Simulation summary

strontium orthogermanate (Fddd, no. 70), (010) slab, 7.8 Å thick film by HSE06 hybrid DFT -> IP 6.4 eV
Mo3Nb2W6 (C2/m, no. 12), (100) slab, 14.2 Å thick film by HSE06 hybrid DFT -> workfunction 4.2 eV
AgBrCl, neutral Br vacancy in a sheet, 36-atom cell, from the pure elements by MS-PBEl (remark: doubtful: it includes the strain energy of another functional's geometry) -> E_f 0.4 eV
CoSi4Ti (R-3m, no. 166), (11-20) slab, 3.6 Å thick film by SCAN+rVV10 -> DOS near E_F (about ±0.2 eV) 0.473 states/eV per atom
Fr4ZnP2 (R-3m), neutral Zn vacancy, 28-atom cell by DD-RSH-CAM (remark: doubtful: differences from other cells or methods may come from unequal k-meshes, smearings or other settings) -> largest atomic spin magnetic moment 0.338 μ_B
CuInSn (F-43m, no. 216), (110) slab, 13.4 Å thick film by r2SCAN meta-GGA -> workfunction 4.3 eV
Co4Cu2Ni (R-3m, no. 166) by r2SCAN meta-GGA -> calculated VBM–CBM gap 0.0 eV
Br2LiRb (Immm, no. 71), (001) slab, 7.7 Å thick film by HSE06 hybrid DFT -> calculated E_g (direct) 4.966 eV
diindium trisulfide (Imm2, no. 44), (110) slab, 11.2 Å thick film by PBEsol+D3(BJ) -> calculated E_g (direct) 1.792 eV [experiment: bulk In2S3 (β, I41/amd): smallest direct gap = 2.03 eV (300 K, optical)]
B2 IrAl (Pm-3m), Pb substituting for Al, 12.5% Pb by rev-vdW-DF2 -> DOS near E_F (about ±0.4 eV) 0.579 states/eV per atom
Al3Ti2 (P4/m, no. 83), gallium at the aluminum position (next to 6 Al and 6 Ti), substituted fraction x = 1/24 by r2SCAN meta-GGA -> a 6.286 Å, c-axis length 4.017 Å, ⟨d_NN⟩ (dopant site, 12-fold coordination) 2.820 Å, relative change in volume per atom -0.158 %
BaCaSb (P4/nmm), (101) surface, 12.9 Å film by vdW-DF2 -> surface formation energy 0.4 J/m²